Simulation summary

At the r2SCAN on r2SCAN+rVV10 geometries level, 2H-phase WS2 (P63/mmc) with 4.17% Tc-for-W substitution (dopant concentration 7.7×10²⁰ cm⁻³) (bulk, neutral dopants in a periodic supercell, pristine r2SCAN+rVV10 lattice constants, C2v site symmetry, SOC neglected) (remark: not checked against measurements; another form is close in energy, and other methods may prefer it) shows a calculated first moment of the majority-spin Tc d-derived in-gap band, measured from the VBM of 0.73 eV, a calculated bottom of the majority-spin Tc d level in the gap, above the valence band edge of 0.54 eV, a calculated top of the spin-majority Tc d states within the gap relative to the valence band maximum of 0.80 eV, an occupation of the majority-spin Tc d level in the band gap of 99 % and a share on Tc of the majority-spin Tc d level in the gap of 32 %.